{"compound": "Si2GeO6", "space_group": "C222, #21", "method": "GGA-PBE", "remark": "doubtful: the cell and its end members may not have kept one structure", "formation energy referenced to the P6422 phases of SiO2 and GeO2 [meV/atom]": 4.027}